First-principles data

1. CuHgITe (Pmma, No. 51): r2SCAN meta-GGA calculated smallest direct gap 1.14 eV
2. zirconium niobium nitride (ZrNbN) (P4/nmm, No. 129): r2SCAN meta-GGA ρλ 12.6 10⁻¹⁶ Ω m², resistivity × electron MFP, best axis 11.1 10⁻¹⁶ Ω m², product of bulk resistivity and mean free path along the least favourable axis 17.1 10⁻¹⁶ Ω m², transport spin polarisation Pt (negative for minority spin) 0.00 %
3. ErAgTe2 (P3m1), (0001) surface: r2SCAN+rVV10 (remark: may be polar) surface energy σ 0.45 J m-2
4. yttrium scandium oxide (YSc4O) (Cmcm, No. 63), (150)-oriented surface: r2SCAN meta-GGA surface energy σ 1.24 J m-2